Calculated properties

h-BN (P63/mmc, no. 194), O substitutional on N neighboring an O substitutional on N, at the measured lattice, charge +1, spin 1/2, about Cs symmetry, nucleus: N with 3 B at 1.42 to 1.46 Å, 2.89 Å from the atom with the most spin, mean of 2 alike | r2SCAN on HSE06 geometries (remark: in a test radical the isotropic part was over 25% off the all-electron value) | isotropic hyperfine parameter A_iso of ¹⁴N 0.32 MHz | nitrogen-14 anisotropic hyperfine parameter (A∥ − a)/2 -0.13 MHz
wurtzite AlN (P63mc), Sc on Al's site next to Zr on Al's site, charge 0, spin 1/2, about C1 symmetry, nucleus: N with 3 Al at 1.86 to 1.89 Å and 1 Zr at 2.12 Å, 2.12 Å from the atom with the most spin | hybrid DFT (HSE06) | isotropic hyperfine parameter A_iso of ¹⁴N 10.2 MHz | nitrogen-14 anisotropic hyperfine parameter (A∥ − a)/2 1.71 MHz | C_Q(¹⁴N) -0.95 MHz | electric field gradient asymmetry parameter 0.19 | N↑ − N↓ in the atom's Voronoi cell 0.035 electrons | s contribution to the site's PAW-sphere spin magnetisation 0.003 electrons
ZrSiO4 (I41/amd), N on O's site next to P on Si's site, charge +1, spin 1/2, about Cs symmetry, nucleus: N with 1 P at 1.63 Å and 2 Zr at 2.26 to 2.33 Å, part of the defect and with the most spin | PBEsol on HSE06 geometries | isotropic hyperfine parameter A_iso of ¹⁴N 17.6 MHz | nitrogen-14 anisotropic hyperfine parameter (A∥ − a)/2 33.5 MHz | C_Q(¹⁴N) 4.68 MHz | N↑ − N↓ in the atom's Voronoi cell 0.732 electrons
hexagonal GaN, Hg substitutional on Ga, charge 0, spin 1/2, about Cs symmetry, nucleus: N with 3 Ga at 1.90 to 1.92 Å and 1 Hg at 2.18 Å, 3.59 Å from the atom with the most spin, mean of 2 alike | PBEsol on HSE06 geometries | isotropic hyperfine parameter A_iso of ¹⁴N 1.25 MHz | nitrogen-14 anisotropic hyperfine parameter (A∥ − a)/2 2.87 MHz | C_Q(¹⁴N) 0.43 MHz | N↑ − N↓ in the atom's Voronoi cell 0.056 electrons
sinoite (Si2N2O), Al substitutional on Si neighboring a B substitutional on Si, charge 0, spin 1, about C1 symmetry, nucleus: N with 1 B at 1.66 Å and 2 Si at 1.81 to 1.82 Å, 2.64 Å from the atom with the most spin | DD-PBE0 on HSE06 geometries | isotropic hyperfine parameter A_iso of ¹⁴N 17.3 MHz | nitrogen-14 anisotropic hyperfine parameter (A∥ − a)/2 19.7 MHz | C_Q(¹⁴N) 4.12 MHz | N↑ − N↓ in the atom's Voronoi cell 0.837 electrons
alpha-quartz SiO2 (P3221, no. 154), N substitutional on O neighboring the Na interstitial, charge -1, spin 1/2, about C1 symmetry, nucleus: N with 2 Si at 1.62 to 1.63 Å and 1 Na at 2.28 Å, part of the defect, 4.49 Å from the atom with the most spin | hybrid DFT (HSE06) (remark: this charge is never the stable one) | isotropic hyperfine parameter A_iso of ¹⁴N 0.88 MHz | nitrogen-14 anisotropic hyperfine parameter (A∥ − a)/2 0.23 MHz | C_Q(¹⁴N) 1.29 MHz | electric field gradient asymmetry parameter 0.15 | N↑ − N↓ in the atom's Voronoi cell 0.003 electrons | p-projected spin magnetization within the atom's PAW sphere 0.002 electrons
HfZrO4 (Pc, no. 7), La substitutional on Zr neighboring a N substitutional on O, polar orthorhombic phase, Hf and Zr in alternate (001) planes, charge +1, spin 1/2, on the O site with 2 Hf and 2 Zr at a mean 2.19 Å, about C1 symmetry, nucleus: N with 1 O at 1.35 Å, 1 Hf at 2.14 Å, 1 Zr at 2.17 Å and 1 La at 2.67 Å, part of the defect and with the most spin | r2SCAN on HSE06 geometries (remark: in a test radical the isotropic part was over 25% off the all-electron value) | isotropic hyperfine parameter A_iso of ¹⁴N 44.4 MHz | nitrogen-14 anisotropic hyperfine parameter (A∥ − a)/2 35.7 MHz
beta-Si3N4 (P63/m, no. 176), C substitutional on Si neighboring a Ge substitutional on Si, charge +1, spin 1/2, about C1 symmetry, nucleus: N with 2 Si at 1.72 to 1.73 Å, with the most spin | DD-PBE0 on HSE06 geometries | isotropic hyperfine parameter A_iso of ¹⁴N 24.2 MHz | nitrogen-14 anisotropic hyperfine parameter (A∥ − a)/2 37.3 MHz | C_Q(¹⁴N) 5.08 MHz | N↑ − N↓ in the atom's Voronoi cell 0.782 electrons